DFT results

compound	symmetry	case	functional	average volume per atom [A^3/atom]
tetragonal Ba2TiTaO6	P4/mmm, no. 123	-1% (001) biaxial strain	PBE	13.4